{"compound": "CsHgInCl6", "space_group": "#149", "method": "r2SCAN meta-GGA", "remark": "doubtful", "hole eff. mass (directional harmonic avg.) [m₀]": 4.651}